Computed values

At the DFT-PBEsol level, KLi5F6 (space group C2/m) shows a highest zone-centre vibration of the computed cell of 574.7 cm⁻¹.

According to vdW-DF2, SrCu (space group R-3m) has a volume of 32.6 Å³ per atom.

At the PET-OMAD-S (machine-learned potential) level, ordered InAs0.5Sb0.5 (space group R-3m) shows an elastic constant C44 of 34.10 GPa, a Poisson's ratio (Hill average) of 0.336, a longitudinal speed of sound in a polycrystal of 3.472 km/s, a transverse speed of sound in a polycrystal of 1.724 km/s and an elastic Debye temperature of 197.1 K.

According to PBEsol+SOC, Cr1 Ir5 (space group P-62m) has a density of states within about 0.2 eV of the Fermi level of 0.853 states/eV per atom.

According to r2SCAN+D3(BJ), ordered Ga0.75Al0.25P0.5As0.5 (space group Pmm2) (remark: without LO-TO splitting) has a highest zone-center phonon of 434 cm⁻¹.

At the PBEsol+D3(BJ) level, C1 In2 (space group P63/mmc) shows a formation energy of 0.78 eV per atom.

At the AM05 level, Bi3 Ga1 Hf2 (space group P-4m2) shows a density of states within about 0.2 eV of the Fermi level of 0.454 states/eV per atom.

According to r2SCAN+rVV10, Fe2 Ni1 Pt5 (space group I4/mmm) (-3.6% biaxial strain in the (001) plane, other dimensions held) has a magnetic moment of 1.18 μB per atom.